First-principles data

A (11-20) slab of ZnO (zinc oxide) (R3m, no. 160) (8.1 Å film) was studied in Tersoff (force field), where its γ_surf equals 0.64 J/m².

The (101) surface of Ba9In4 (I4/m) (16.2 Å film) was studied in HSE06 hybrid DFT (remark: doubtful: it includes the strain energy of another functional's geometry), where its γ_surf equals 0.34 J/m².

Within PET-OMat-S (machine-learned potential), the Hf4FeSi (101) surface (P4/mcc, no. 124) (6.1 Å film) is found to have a γ_surf of 1.81 J/m².

A (001) slab of BaBiBO4 (barium bismuth oxyborate) (C2/m, no. 12) (12.8 Å film) was studied in HSE03 (remark: doubtful: it includes the strain energy of another functional's geometry), where its γ_surf equals 0.18 J/m².

the RbKMnF6 (110) surface (F-43m, no. 216) (11.8 Å film) was studied in GGA-PBEsol, where its γ_surf equals 0.15 J/m².

Within r2SCAN meta-GGA, the Y5S6 (010) surface (C2/m, no. 12) (17.3 Å film) is found to have a γ_surf of 1.49 J/m².

Within PBEsol+D3(BJ), the SrTl (110) surface (Pm-3m, no. 221) (17.0 Å film) (remark: doubtful: it includes the strain energy of another functional's geometry) is found to have a γ_surf of 0.83 J/m².

the SnGe2Se2Te (110) surface (Cmc21, no. 36) (11.4 Å film) was studied in HSE06 hybrid DFT, where its γ_surf equals 0.04 J/m².

Within PET-OMat-S (machine-learned potential), the KLiO (001) surface (Cmce, no. 64) (6.4 Å film) is found to have a γ_surf of 0.66 J/m².

Within GGA-PBEsol, the GaAlBAs3 (010) surface (Cm, no. 8) (5.6 Å film) is found to have a γ_surf of 0.83 J/m².

the TaRh (001) surface (P2/m, no. 10) (4.5 Å film) was studied in TM (remark: doubtful: it includes the strain energy of another functional's geometry), where its γ_surf equals 2.59 J/m².

the TiMo3 (010) surface (P21/m, no. 11) (8.8 Å film) was studied in HSE06 hybrid DFT (remark: doubtful: it includes the strain energy of another functional's geometry), where its γ_surf equals 2.86 J/m².

the PbMn2Cl6 (11-20) surface (P-31m, no. 162) (9.7 Å film) was studied in SOGGA (remark: doubtful: it includes the strain energy of another functional's geometry), where its γ_surf equals 0.23 J/m².

Within HSE06 hybrid DFT, the Hf2ZrC3 (110) surface (I4/mmm, no. 139) (9.3 Å film) (remark: doubtful: it includes the strain energy of another functional's geometry) is found to have a γ_surf of 1.83 J/m².

Within r²SCAN+D3(BJ)-ATM, a (001) slab of Mg2GeO4 (magnesium orthogermanate) (Fddd, no. 70) (10.8 Å film) is found to have a γ_surf of 1.32 J/m².

the NiCu2 (0001) surface (P-3m1, no. 164) (12.2 Å film) was studied in MS-B86bl, where its γ_surf equals 1.53 J/m².

Within MACE-MPA-0 (machine-learned potential), the CoPtCu2 (100) surface (I-4m2, no. 119) (5.5 Å film) is found to have a γ_surf of 1.61 J/m².

the Rh3In (100) surface (Pmmn, no. 59) (9.0 Å film) was studied in PET-MAD-S 1.6 (machine-learned potential), where its γ_surf equals 1.64 J/m².

Within GGA-PBEsol, the Mg2Co3Ga (10-10) surface (P63/mmc, no. 194) (4.2 Å film) is found to have a γ_surf of 1.78 J/m².

the AuSb (11-20) surface (R-3m, no. 166) (8.2 Å film) was studied in rev-vdW-DF2 (remark: doubtful: it includes the strain energy of another functional's geometry), where its γ_surf equals 0.69 J/m².

Within r2SCAN meta-GGA, the Al2GaP2As (010) surface (Imm2, no. 44) (3.9 Å film) is found to have a γ_surf of 0.74 J/m².

Within PET-OMat-S (machine-learned potential), the (001) surface of NiAu2Sn4 (C2/m) (17.3 Å film) is found to have a γ_surf of 0.72 J/m².

The (110) surface of Sc2Au3Ag (P4mm) (7.4 Å film) was studied in PET-OMAD-S (machine-learned potential), where its γ_surf equals 1.15 J/m².

Within r2SCAN meta-GGA, the Pb3SSe2 (100) surface (P21/m, no. 11) (14.8 Å film) is found to have a γ_surf of 0.39 J/m².